According to PBEsol on HSE06 geometries, rhodium on the hafnium site in monoclinic hafnium oxide (charge -2, spin 1/2, about C1 symmetry, nucleus: Hf with 7 O at 1.98 to 2.25 Å, 3.25 Å from the atom with the most spin) (remark: hardly checked against measurements for such a metal; the isotropic part lacks core polarization) has a Hf-177 isotropic HFCC of -3.55 MHz and a dipolar ¹⁷⁷Hf hyperfine coupling constant T (A∥ = a_iso + 2T) of -0.24 MHz.